Computed values

hydroxylated monoclinic HfO2(-111), with 2.3 terminal OH and 2.3 bridging OH per nm², surface Hf atom (bonded to 6 O, and to O of the adsorbate; 1.8 Å below the adsorbate-free surface's top heavy atom) beside the adsorbed product of the step (O)2Hf(NEtMe)2* + H2O → (O)2Hf(NEtMe)(OH)* + HNEtMe (earlier: Hf(NEtMe)4 binds at O-H and loses NEtMe as HNEtMe, then the grafted group loses NEtMe as HNEtMe to another O-H), coverage 0.76 per nm²
functional: PBEsol ΔSCF on r2SCAN+rVV10 geometries
remark: its lab check passed, but had no case like this; the product may have lower forms; less sure for a transition metal in a compound
Hf 4f7/2 relative binding energy (substrate line set to zero): 0.07 eV

gas-phase dissociation WOF4(NHMe2)⁻ → WOF4⁻ + HNMe2
functional: ωB97M-V//ωB97X-D3(BJ)
remark: not checked against measurements
ΔE_diss(0 K): 0.63 eV